Computed values

DFT (LDA) gives ordered BaZr<sub>0.5</sub>Ti<sub>0.5</sub>O<sub>3</sub> [Amm2] (sheared by +1.12% between the [010] and [100] axes) a strain energy per atom of 0.541 meV per atom and a shearing stress of 1.134 GPa.
DFT-r2SCAN predicts that GeTi<sub>3</sub>O<sub>8</sub> [P312] (uniaxially strained by -3% along [0001]) has a strain energy per atom of 4.692 meV per atom and a longitudinal stress in uniaxial tension (+) or compression (−) of -2.093 GPa.